DFT results

BiSb3S2Se4 (space group Pm, no. 6) was studied in r2SCAN+D3(BJ)+SOC, where its volume equals 27 Å³ per atom.
Within DFT (r2SCAN), Ag substituting for Ta in ZnTa2O6 (space group P42/mnm) (1 in 8) is found to have a lattice constant a of 4.726 angstrom, a lattice parameter c of 9.199 angstrom, an average distance from the dopant site to its 6 nearest neighbors of 2.016 angstrom and a change in average atomic volume of -0.425 %.